First-principles data

At the optPBE-vdW level, a Ga₂SiSe(110) slab (space group I4̄2d, No. 122) (10.0-Å-thick slab) shows a computed smallest valence-to-conduction band gap at the same k-point of 0.907 eV. At the hybrid DFT (HSE06) level, a VLiRb₂S₄(010) slab (space group Fddd, No. 70) (9.8-Å-thick slab) shows a computed smallest valence-to-conduction band gap at the same k-point of 1.889 eV.